PBEsol ΔSCF on r²SCAN+rVV10 geometries predicts that a surface Mo atom (bonded to H and 10 Mo, and to C and Al of the adsorbate; 0.1 Å above the adsorbate-free surface's top heavy atom) beside reacted AlEt3 (split into C4H10Al (on Mo) and C2H5 (on Mo)) on bare Mo(110) (coverage 0.89 per nm²) (remark: its lab check passed, but had no case like this; other products may be lower) has a Mo 3d5/2 core-level binding energy relative to E$_F$ (calibrated against one experimental peak) of 227.78 eV and a XPS chemical shift of Mo 3d5/2 from the substrate component of -0.12 eV.